Computed values

r2SCAN+rVV10 predicts that the reaction Ru(tmm)(CO)3 → Ru(tmm)(CO)2* + CO (Ru(tmm)(CO)3 = tricarbonyl(trimethylenemethane)ruthenium) at a full inhibitor layer of aniline (bound by aniline + OH* → C6H6N* + H2O; 4.2 per nm²), less one molecule per cell, on Cu₂O(100) surface bearing 5.6 bridging OH groups per nm², representing the native oxide of copper (slab cell with a surface area of 1.43 nm²) (remark: not checked against measurements; from a constrained structure, not a true saddle) has a transition-state energy (relative to the separated reactants) of 1.03 eV, an activation barrier (from the adsorbed state) of 1.70 eV and a shift of the transition-state energy by the inhibitor (inhibited less uninhibited surface, each at its best site) of 0.56 eV.

BEEF-vdW on rev-vdW-DF2 geometries predicts that an ordered monolayer of the thiol C6H6S (R-SH → RS* + H*, R = phenyl, H* on a surface anion) on bare monoclinic WO3(001) (remark: not checked against measurements; a small difference, which magnifies errors; at one density or more, protons moved, so the layer isn't quite the equation's product) has a reaction energy per added molecule (on going from 1.84 to 3.69 per nm², negative if favourable) of -0.5 eV.

r2SCAN with semicore states gives an O atom (bonded to 2 In and 2 Zn at 1.90 to 2.21 Å) in amorphous InZnO_x (In/Zn = 1/1) (non-defective cell, melt-quench realization 4) (remark: such values missed their lab check; a learned potential made the glass) a quadrupole coupling C_Q of ¹⁷O of -0.85 MHz.

r2SCAN+rVV10//rev-vdW-DF2 gives the elementary step CH₃C(CH₃)N* + * → CH₃C(CH₂)N* + H* on CoSi₂(111) with Si termination (remark: the same calculation in rev-vdW-DF2 missed its lab check) an activation barrier from the adsorbed reactant of 1.44 eV.

r2SCAN+rVV10 gives the reaction Hf(NMe2)4 → C8H23HfN4* + H* (by C-H scission; Hf(NMe2)4 = tetrakis(dimethylamido)hafnium) at a full inhibitor layer of bis(dimethylamino)dimethylsilane (bound by SiMe2(NMe2)2 → SiC6H17N2* + ½ H2; 2.0 per nm²), less one molecule per cell, on bare Mo(110) (1.54 nm² cell) (remark: an unconfirmed saddle; the inhibitors move aside, over an unknown barrier) a Bader charge of the reacting Mo atom at the transition state of 0.19 e, a Bader charge of the reacting C atom at the transition state of 0.17 e and a Bader charge of the reacting H atom at the transition state of -0.18 e.

transition-state theory with Eckart tunneling on PBE0-D3(BJ)//ωB97X-D3(BJ) predicts that the gas-phase reaction Hf(CH3O)(MeCp)2(CH3) + SiH3NHSiH3 → Hf(N(SiH3)2)(MeCp)2(CH3) + CH3OH (second reactant: a molecular model of an imide bridge; surface modeled: silicon nitride) (remark: not checked against measurements) has a log10 of the rate constant in cm³ molecule⁻¹ s⁻¹ (100 °C, high-pressure limit) of -25.1, a log10 of the rate constant in cm³ molecule⁻¹ s⁻¹ (200 °C, high-pressure limit) of -23.5, a log10 of the rate constant in cm³ molecule⁻¹ s⁻¹ (300 °C, high-pressure limit) of -22.4 and a log10 of the rate constant in cm³ molecule⁻¹ s⁻¹ (400 °C, high-pressure limit) of -21.5.

PBE0-D3(BJ)//ωB97X-D3(BJ) predicts that the gas-phase dissociative ionization e⁻ + AlCl(NEt2) → AlCl + NEt2⁺ (rearranged) + 2 e⁻ (remark: not checked against measurements) has a thermochemical threshold energy at 0 K of 7.05 eV.

ωB97M(2) with measured sublimation enthalpies and rev-vdW-DF2's formation energy of the solid predicts that the reaction 3 Mo(CO)6(g) + SiH4(g) → Mo3Si(s) + 18 CO(g) + 2 H2(g) (remark: the same calculation in ωB97M-V missed its lab check) has a reaction enthalpy at 298 K of 7.71 eV.

PBEsol at r2SCAN's lattice gives the C-Lu pair (C_O–Lu_Hf) in monoclinic hafnium dioxide (P2₁/c) (charge 0, at a 3-fold site of O, C1 symmetry, local vibrational mode: the only one) (remark: its lab check passed, but had no case like this) a harmonic wavenumber of 897 cm-1.

DFT (r2SCAN) predicts that a Zn atom (bonded to 4 O; 2.83 Å from the defect) at an O vacancy (charge 0; the missing O was bonded to 1 Ga and 2 Zn; nearest metals Ga at 1.6 Å, Zn at 1.7 Å, Zn at 2.4 Å, Zn at 2.8 Å and Zn at 2.8 Å) in amorphous Ga-Zn oxide (Ga:Zn = 1:5) (remark: not checked against measurements; a learned potential made the glass; with the core hole its sign may differ) has an initial-state Zn 1s binding-energy shift (relative to its element's mean in the defect-free film) of -0.59 eV and an initial-state Zn 1s binding-energy shift (relative to the same atom without the defect) of 0.08 eV.

PBEsol on HSE06 geometries gives the C-vacancy pair (C_O–v_O) in sapphire (aluminium oxide) (charge +1, spin 1/2, about C1 symmetry, nucleus: Al with 5 O at 1.84 to 2.06 Å and 1 C at 2.08 Å, 2.08 Å from the atom with the most spin) (remark: the isotropic part lacks core polarization) an isotropic ²⁷Al hyperfine coupling a of 77.1 MHz and an axial ²⁷Al hyperfine coupling b (A∥ = a + 2b) of 7.74 MHz.

transition-state theory on HSE06-D3(BJ)//r2SCAN+rVV10 gives the reaction O-H* + Sn(NMe2)4 → O-Sn(NMe2)3* + HNMe2 (first ligand exchange) on OH-covered wurtzite ZnO(0001) with 5.6 bridging OH groups per nm² (lateral cell area of 1.08 nm²) (remark: r2SCAN+rVV10 missed its lab check on barriers; the polar slab has an unscreened field; the products lie above the transition state) a log10 of the rate constant of crossing the barrier in s⁻¹ (from the adsorbed state, 100 °C) of 10.8, a log10 of the rate constant of crossing the barrier in s⁻¹ (from the adsorbed state, 200 °C) of 11.3, a log10 of the rate constant of crossing the barrier in s⁻¹ (from the adsorbed state, 300 °C) of 11.6 and a log10 of the rate constant of crossing the barrier in s⁻¹ (from the adsorbed state, 400 °C) of 11.8.

LAK on r2SCAN geometries predicts that an O atom (bonded to 1 In and 2 Zn; 3.36 Å from the defect) at an O vacancy (charge 0; the missing O was bonded to 1 In and 2 Zn; nearest metals In at 2.0 Å, Zn at 2.2 Å, Zn at 2.6 Å, Ga at 3.1 Å and Ga at 3.3 Å) in low-density amorphous InGaZnO₄ (4.75 g/cm³) (remark: such values missed their lab check; a learned potential made the glass; includes a lasting rearrangement of the glass) has a quadrupole coupling C_Q of ¹⁷O of 3.70 MHz.

r2SCAN+rVV10 gives R-stacked bilayer MoS₂ halfway between the AbA BcB and AbA CaC stackings (out-of-plane pressure of 4 GPa, stacking labeled bottom to top, anions in uppercase) (remark: not checked against measurements) an energy (enthalpy) relative to AbA BcB stacking of 35.89 meV per unit cell and an interlayer spacing between the facing atomic planes of 2.867 Å.

DFT (PBEsol) gives Tl (thallium metal) (P6₃/mmc) (r2SCAN-optimized geometry) a ballistic conductance per area (across the (0001) plane) of 0.793 ×10¹⁵ S/m², a ballistic conductance per area (across the (10-10) plane) of 0.611 ×10¹⁵ S/m², a ballistic conductance per area (across the (11-20) plane) of 0.578 ×10¹⁵ S/m² and a ballistic conductance per area (across the (10-11) plane) of 0.663 ×10¹⁵ S/m².

DLPNO-CCSD(T)/CBS//B3LYP-D4 plus ωB97M-V/SMD solvation gives the Al-O bond-breaking reaction in wet etching of Al silicate by aqueous HCl (cluster model Al(OH)₂(H₂O)-OSi(OH)₃) (3 additional explicit water molecules, 1 M preassociated etchant, incoming ligand binds to the metal first) (remark: this method missed its lab check; the metal has fewer neighbors than in many solids, so may react far more easily than its film; the metal may hold too few waters; ωB97M-V's barriers on metals are below measured ones; forms with a further bridge, which can be much lower, were left out) a Gibbs energy barrier at 25 °C (largest rise from the reactants or any minimum reached first) of 48.7 kJ/mol and a log10 of the Eyring rate per bond in s⁻¹ (25 °C, 1 mol/L of preassociated etchant) of 4.3.

r2SCAN+rVV10 gives the reaction Si-O + NH3 → Si-NH2 + H-O of one molecule with one Si-O bond in Si₂N₂O with an amorphous structure (product, one typical site with d(Si–O) = 1.61 Å and ∠Si–O–Si = 163° before reaction, attacked Si bound to 1 O + 3 N, leaving O to 2 Si) (remark: a learned potential made the glass; other bonds change too) a Bader charge of the attacked Si of 3.06 e, a Bader charge of the leaving O of -1.44 e, a Bader charge of the molecule's N of -1.71 e and a Bader charge of the transferred H of 0.62 e.

detailed balance with unit sticking on rev-vdW-DF2 gives Ti(CH3CH(CH3)O)4 adsorbed on N/Ti-terminated TiN(100) (remark: this method missed its lab check on binding energies) a log10 of the desorption rate constant in s⁻¹ (200 °C) of -18.0, a log10 of the desorption rate constant in s⁻¹ (300 °C) of -10.8 and a log10 of the desorption rate constant in s⁻¹ (400 °C) of -5.8.

DFT (r2SCAN) gives interstitial Li in wurtzite GaN (P63mc) (charge +1, atom: N with 1 Li at 1.95 Å and 4 Ga at 1.97 to 2.01 Å, 1.9 Å from the defect) a Bader charge of N (ground state) of -1.66 e and a change in the Bader charge of N (from the perfect crystal) of -0.05 e.

DD-RSH-CAM gives C at the Y position (C_Y) in YAl₃N₄ (Cm) (ordered alloy) (remark: this method missed its lab check) a highest stable charge of 1 e and a lowest stable charge of -1 e.

CCSD(T)//ωB97X-D3(BJ) gives I⁻ formation from gaseous CClBrI₂ by electron-induced ion-pair dissociation, leaving CClBrI⁺ (remark: not checked against measurements) a thermochemical threshold energy at 0 K of 6.42 eV.

rev-vdW-DF2//r2SCAN+rVV10 gives Ti(NMe2)4 adsorbed on Si(111), with one H on each top Si atom (non-dissociative adsorption, θ = 0.87 nm⁻²) (remark: not checked against measurements) an adsorption energy (negative if bound) of -0.52 eV.

DFT (r2SCAN) gives SiO₂ (silicon dioxide) (P3₁21) (α-quartz phase, tensile loading in the [21̄1̄3] direction, remaining stresses relaxed to zero) (remark: not checked against measurements; the indices depend on the axes' setting, which may be turned 180° about c from the usual one; the crystal gives way abruptly) an engineering tensile strain at the peak stress of 31.9 %.

PBEsol on HSE06 geometries predicts that C on Si's site in beta-Si3N4 (P63/m) (charge -3, spin 1/2, about C1 symmetry) (remark: this charge is never the stable one) has a net spin on all the C atoms of 0.61 electrons, a net spin on all the N atoms of 0.26 electrons and a net spin on all the Si atoms of 0.12 electrons.